V_O near the SiO2/Si(111) interface (1.0 Å from interface 2 in a-SiO2, coordinated by 2 Si) was studied in HSE06 (remark: one site in one model; this method missed its lab check), where its isotropic part of the 29Si hyperfine tensor at the atom with the largest spin, charge state +1 equals -267.2 MHz.